Computed values

AlZnPSe in No. 160 by r²SCAN -> average linear coefficient of thermal expansion (CTE) at 100 K 1.8 10⁻⁶/K, average linear coefficient of thermal expansion (CTE) at 200 K 4.6 10⁻⁶/K, average linear coefficient of thermal expansion (CTE) at 300 K 5.7 10⁻⁶/K, average linear coefficient of thermal expansion (CTE) at 400 K 6.2 10⁻⁶/K, average linear coefficient of thermal expansion (CTE) at 500 K 6.5 10⁻⁶/K, average linear coefficient of thermal expansion (CTE) at 700 K 6.7 10⁻⁶/K
Hf3Ni2Si3 (hafnium nickel silicide) in No. 63 by r²SCAN -> average linear coefficient of thermal expansion (CTE) at 100 K 4.6 10⁻⁶/K, average linear coefficient of thermal expansion (CTE) at 200 K 7.1 10⁻⁶/K, average linear coefficient of thermal expansion (CTE) at 300 K 8.0 10⁻⁶/K, average linear coefficient of thermal expansion (CTE) at 400 K 8.4 10⁻⁶/K, average linear coefficient of thermal expansion (CTE) at 500 K 8.6 10⁻⁶/K, average linear coefficient of thermal expansion (CTE) at 700 K 8.8 10⁻⁶/K
Y2Al3Si2 (yttrium aluminum silicide) in No. 12 by r²SCAN -> average linear coefficient of thermal expansion (CTE) at 1000 K 13.4 10⁻⁶/K
La3Se4 in I-43d by r2SCAN+rVV10 -> average linear coefficient of thermal expansion (CTE) at 1000 K 16.1 10⁻⁶/K